SiH3(NiPr2)/AlN(0001) with NH2 and NH3 on the top-layer Al atoms in a 3:1 ratio, adsorbed as the whole molecule, 1.00 per square nanometre | r²SCAN+rVV10 (remark: the slab has an unscreened polarization field) | net atoms-in-molecules (Bader) charge on the adsorbate: -0.01 e | change in vacuum level on adsorption: 0.43 eV
4H-SiC [P63mc], Co on Si's site, 4H polytype, hexagonal (h) Si site, charge +1 | r²SCAN + T-matrix (remark: not checked against measurements; the defect's scattering is probably a little low; a weak resonance can come from the cell's size) | resonance frequency for phonon scattering: 6.6 THz
gas-phase dissociation GaCl2(NMe3) → GaCl(NMe3) + Cl | PBE0-D3(BJ)//ωB97X-D3(BJ) (remark: not checked against measurements) | dissociation energy at 0 K: 2.70 eV
Ta_2/1T-HfS2 (monolayer), lowest-energy 2D structure, lying flat | r²SCAN+rVV10 | minimum Ta–Ta distance within the cluster: 2.64 angstrom | shortest bond length to surface S: 2.35 angstrom | Σq_Bader over the cluster atoms: 1.79 e | Hirshfeld-partitioned net spin moment on the supported cluster: 0.6 μ_B | adhesion energy of the cluster to the support, without cluster relaxation energy (positive = attractive): 6.69 eV